Computed values

O6 Si2 Sr1 Zn1 (space group P1) by PBE => total magnetic moment per atom 0.00 μB per atom